Computed values

Calculations on H₂O₂ on clean amorphous InGaZnO₄ (coverage 0.86 per nm², reacted: split into O2H (on Zn) and H (on O), 1 O-H bond opened) with HSE06-D3//r2SCAN+rVV10 (remark: not checked against measurements; one small patch, and a learned potential made the glass; other products may be lower) yield a reactive adsorption energy E_ads vs. gas-phase adsorbate (more negative = stronger binding) of -1.61 eV.